crystal & space group & system & method & remark & density of states within about 0.2 eV of the Fermi level [states/eV per atom] \\
\hline
Mo3Zn & #223 & - & DFT-r2SCAN & doubtful: the average over energy may be far from the value at the Fermi level itself, and can even change the other way & 0.610 \\
Sc2TaC2 & #15 & - & r2SCAN+SOC & - & 0.356 \\
C49 ZrSi2 & - & pressure: 12 GPa & DFT-HSE06 & - & 0.168 \\
BaPtCuZn & R3m & - & AM05 & - & 0.427 \\